{"formula": "bare Si(100) in the p(2×2) buckled-dimer reconstruction", "case": "surface Si atom (bonded to 3 Si, and to Mo of the adsorbate; 0.2 Å below the adsorbate-free surface's top heavy atom; one of 2 alike) beside reacted MoCl5 (split into Cl3Mo (on Si) and 2 × Cl (on Si)), coverage 0.85 per nm²", "xc": "r²SCAN ΔSCF on r²SCAN+rVV10 geometries", "remark": "its lab check passed, but had no case like this; other products may be lower", "Si 2p3/2 core ionization energy (relative to the vacuum level of the surface with no adsorbate, calibrated using one experimental peak) [eV]": 103.94, "binding energy offset of the silicon 2p3/2 photoemission peak from the substrate's own peak [eV]": -0.30, "initial-state contribution to the Si 2p3/2 core-level shift relative to the substrate peak [eV]": -0.13, "final-state (screening) contribution to the Si 2p3/2 binding energy shift from the substrate line [eV]": -0.17}
{"formula": "β-Si3N4(10-10) termination carrying 4.5 NH2 + 4.5 NH per nm²", "case": "surface Si atom (bonded to 3 N, and to O of the adsorbate; 1.8 Å below the adsorbate-free surface's top heavy atom) beside reacted O3 (split into H2NO (with NH2 from the slab, with no bond to the surface) and O2 (on Si)), coverage 0.76 per nm²", "xc": "PBEsol ΔSCF on r²SCAN+rVV10 geometries", "remark": "its lab check passed, but had no case like this; other products may be lower", "Si 2p3/2 core ionization energy (relative to the vacuum level of the surface with no adsorbate, calibrated using one experimental peak) [eV]": 105.71, "binding energy offset of the silicon 2p3/2 photoemission peak from the substrate's own peak [eV]": 0.26}